When Sr incorporated in a layer of Ga₁₉In₁₇N₃₆ 600 nm thick with a dopant density of 1e17 per cm³ is calculated with drift-diffusion with HSE06 capture coefficients and PBE+U band edges corrected to HSE06, the open-circuit voltage V_oc is 1.18 V. When strontium in a 400 nm film of Ga₂₀In₁₆N₃₆ with a doping density of 3×10^16 cm^-3 is calculated with drift-diffusion with HSE06 capture coefficients and PBE+U band edges corrected to HSE06, the open-circuit voltage V_oc is 1.26 V and the power conversion efficiency (PCE) is 9.05 %. When Ca in 800 nm of Ga14In22N36, doped to 4e17 cm⁻³ is calculated with drift-diffusion with HSE06 capture coefficients and PBE+U band edges corrected to HSE06, the open-circuit voltage V_oc is 0.909 V and the power conversion efficiency (PCE) is 5.68 %.